Computed values

At the binary-encounter-Bethe (BEB) theory on G0W0 levels//ωB97X-D3(BJ) level, gaseous GaMe(nBu) (name: butyl(methyl)gallium) (remark: not checked against measurements) shows a total electron-impact ionization cross section at 50 eV of 18.1 Å², a total electron-impact ionization cross section at 70 eV of 18.9 Å², a total electron-impact ionization cross section at 100 eV of 18.3 Å², a total electron-impact ionization cross section at 200 eV of 14.4 Å², a total electron-impact ionization cross section at 500 eV of 8.60 Å² and a total electron-impact ionization cross section at 1000 eV of 5.29 Å². At the DFT-r2SCAN level, vacancy-assisted Ge migration in molybdenum phosphide (No. 187) (on Mo's site, paired with a vacancy of Mo, rich limits set by the pure elements or spontaneous vacancies, ignoring other compounds) (remark: this method missed its lab check; a structure wasn't relaxed in its final electronic state; an upper bound; diffusion in real samples may be far faster) shows an activation energy of diffusion with equilibrium vacancies (Mo-rich) of 5.73 eV and an activation energy of diffusion with equilibrium vacancies (P-rich) of 4.32 eV.